Computed values

WSe2 (tungsten diselenide) (space group P63/mmc), cleavage along the (0001) plane, 2H, Se/Se termination, interplanar spacing 3.25 Å at the cut by r2SCAN+rVV10 (remark: on a k-mesh that may miss the band edges) → calculated band-gap energy at an unrelaxed cleavage opening of 1.05 Å 1.21 eV, calculated band-gap energy at an unrelaxed cleavage opening of 1.4 Å 1.22 eV, calculated band-gap energy at an unrelaxed cleavage opening of 1.9 Å 1.23 eV, calculated band-gap energy at an unrelaxed cleavage opening of 2.6 Å 1.24 eV, calculated band-gap energy at an unrelaxed cleavage opening of 3.6 Å 1.25 eV
MgO (magnesium oxide) (space group Fm-3m), (111)[11-2] shear loading, all other σij = 0 by HSE06 on r2SCAN geometries (remark: past the first instability in r2SCAN; on a coarse k-mesh that may miss the band edges) → Eg at σ_max(r2SCAN) 4.01 eV
the Σ13 (320)[001] symmetric tilt grain boundary in rutile SnO2 by HSE06 (remark: from thin grains and few k-points, so it can be tenths of an eV off; may depend on the cell's size) → calculated Eg 2.72 eV, highest occupied level minus bulk valence band maximum -0.05 eV, lowest unoccupied level relative to the bulk CBM -0.26 eV
Si (silicon) (space group Fd-3m), ordered alloy formed by replacing 1 out of every 16 Si atoms with Al, neutral Si15Al supercell, space group F-43m, (111)[11-2] shear, all other stress components relaxed by HSE06 on r2SCAN geometries (remark: on a coarse k-mesh that may miss the band edges) → Eg at the highest stress reached in r2SCAN (highest filled to lowest empty state, 0 if the impurity supplies carriers) 0.00 eV